| formula | symmetry | method | remark | K_0 [GPa] |
|---|---|---|---|---|
| B2 Fe1 Mn2 | P4/mbm, No. 127 | MACE-MPA-0 (machine-learned potential) | - | 219 |
| Br3 Cs1 Mn1 | P6₃/mmc, No. 194 | SevenNet-l3i5 (machine-learned potential) | not the ground state | 12 |